Simulation summary

Compound & Symmetry & Theory & Incompressibility [GPa] \\
\hline
Y4NbV3Si4 & I-42m & PBEsol & 105 \\
InCa₃N & Pm3̄m & PBEsol & 53 \\